Computed values

r2SCAN run on TiNb4Ir5 intermetallic (No. 123) finished: unscreened Drude plasma energy = 6.30 eV, smallest eigenvalue of the unscreened plasma frequency tensor = 5.27 eV, ħω of the lowest plasmon = 13.27 eV, solar absorptance of an opaque sample = 38 %, daylight transmission at 10 nm thickness = 13 %, hyperbolic spectral bandwidth Δ(ħω) = 0.00 eV